Simulation summary

At the rev-vdW-DF2 level, trigonal CGe3 [P3m1] (sheared by +3.38% between the [11-20] and [1-100] axes) shows a computed band gap of 0.00 eV. At the SCAN level, rhombohedral As2B5P3 [R3m] (+3% biaxial strain parallel to (0001), zero out-of-plane strain) shows a computed band gap of 1.38 eV. At the PBE+D3(BJ) level, Al2PSb [P3m1] shows a computed band gap of 0.44 eV. According to PBE, CaCdIn10 [P6/mmm] has a computed band gap of 0.00 eV. At the WC+SOC level, tetragonal Si2Tc2Th [I4/mmm] (biaxially strained by +0.8% in the (001) plane) shows a computed band gap of 0.00 eV. According to PBEsol+D3, cubic spinel Ge3N4 has a computed band gap of 2.06 eV. At the LDA level, tetragonal MnO6Pb2Ti [P4/mmm] (uniaxial strain ε = -0.8% along [110]) shows a computed band gap of 0.00 eV. At the HSE06@PBE level, a nanosheet of GeSb2Se4 shows a computed band gap of 0.52 eV.